Calculations on B6 C5 Hf2 Ta6 (P6̄m2, #187) with r2SCAN yield a bulk modulus of 302 GPa.